DFT results

Formula & Space group & Functional & Shortest bond length from Sc to its first coordination sphere [Å] & Longest Sc–neighbour distance in the first coordination sphere [Å] \\
\hline
La2Sc4As2S & Cm & r²SCAN & 2.534 & 3.011 \\
LuScTa₂O₈ & P2, #3 & r²SCAN & 2.111 & 2.202 \\